Compound	Symmetry	Case	Functional	Remark	Result
orthorhombic CuAsSe2	#62	atomically thin sheet, 2-layer slab	r²SCAN+D3(BJ)	doubtful: the gap is so narrow that the bands may be crossed or inverted	theoretical band gap 0.05 eV
Ti2Ru	Cmcm	(110) surface, 8.9 Å film	WC	-	work function 3.63 eV